Computed values

Task: estimate the DFT-r2SCAN result for interstitial F in amorphous InGaZnO4 (cooled at 3 K/ps) (at a site where it rests at charge -1 as a fluoride ion, with F bonded to Ga at 1.99 Å, In at 2.19 Å, Fermi level at the conduction band minimum, against ½F2) (remark: a learned potential made the glass; not checked against measurements; one site in one model).
Answer: E_f (q = -1) -3.55 eV

Task: estimate the LAK result for oxygen on nitrogen's site in a stack of monoclinic HfO2(001) sandwiched between TaN(001) electrodes (in the electrode's outer plane at interface 1, at a site bonded to 5 Ta, 7.5×10¹³ per cm²) (remark: one site in one model; unstable Bader basins).
Answer: Bader partial charge of O -1.41 e